Simulation summary

[r²SCAN+rVV10] α-cristobalite SiO2(101) with 4.9 single silanols per nm², etch step (*NH)Si(CH3)3 + HF(g) + H2O(g) → *NH2 + H2O(g) + SiF(CH3)3(g) (HF breaking the last Si-N back bond, with H2O as the proton's relay), 1.63 nm² cell (remark: not checked against measurements; a better way to the gas may need less): desorption energy of both gaseous products = 1.24 eV